Computed values

When fcc Rh Σ5 (001) twist grain boundary containing Si (areal solute density 1/0.72 nm⁻²) is calculated with DFT-PBEsol (remark: only its sign in r2SCAN was checked against measurements), the Rice-Wang change in work of separation per solute atom, solute at its most stable site on either fracture surface (negative if embrittling) is -0.08 eV.